Computed values

PBEsol+DMFT on the frontier bands at 600 K, paramagnetic run on manganese fluorosilicate (P312), kelvin: 600 finished: band gap in the paramagnetic state (frontier-band DMFT) = 9.3 eV, paramagnetic-state persistent on-site moment (one Cartesian component) from dynamical mean-field theory on the frontier bands = 5 μB, instantaneous on-site magnetic moment along a single axis from dynamical mean-field theory applied to the frontier bands = 5 μB
DFT-PBE run on cubic perovskite thallium manganese chloride (Pm-3m) finished: net magnetic moment μ = 0.00 μ_B/atom
DFT (r2SCAN) run on TaAlCs2O5 (P4/nmm) finished: net magnetic moment μ = 0.00 μ_B/atom
hybrid DFT (HSE06) run on Ba4SbI5 (Cmmm) finished: computed electronic band gap = 1.56 eV
r2SCAN+U+rVV10 run on V2O4H (Pm) finished: net magnetic moment μ = 0.43 μ_B/atom
r2SCAN+U run on Na4Rb2O3 (P-3m1) finished: volume per atom = 19.1 A^3/atom
a test of r2SCAN's magnetic order (no splitting calculated) run on VPO5H (C2/c) finished: average altermagnetic spin splitting (HSE06) = 0.000 eV
DFT (r2SCAN) run on NiTh3As6 (P21/m) finished: mass per unit volume = 8.90 g/cm3, energy relative to competing phases = 54 meV per atom, cohesive energy E_c = 5.09 eV/atom, DOS at the Fermi level = 0.40 per eV per atom